Calculated properties

rev-vdW-DF2 predicts that EtCpH adsorbed on bare Cu(111) (coverage 1.14 per nm², intact) has a shortest C-Cu bond length between adsorbate and surface of 2.32 angstrom.